At the MACE-MPA-0 (machine-learned potential) level, tetragonal Pt₃Ni₄Al₇ in No. 123 shows an energy of formation of -0.8 eV per atom.